First-principles data

Crystal; Symmetry; Method; Result
hexagonal rubidium lanthanum oxide RbLaO2; P6_3/mmc; HSE; calculated E_g 4.96 eV
BAs, doped with 10^17.9 cm⁻³ Ge, grown at 700 °C with anion share 0.9; -; VASP (PBEsol); "common logarithm of the number of holes per cubic centimeter 17.75; log10 dopant solubility [cm^-3] 18.01; chemical-potential supersaturation -0.0270 eV"